## CN6NbW6 in P3m1, no. 156, As(N) defect (site 4 of 6), x_As = 4.17%
r2SCAN meta-GGA results
remark: doubtful: the cells may differ in a second way, such as a distortion that only some of them made, so their differences needn't come from the stated change
average DOS within approximately ±0.4 eV of the Fermi level: 0.371 states/eV per atom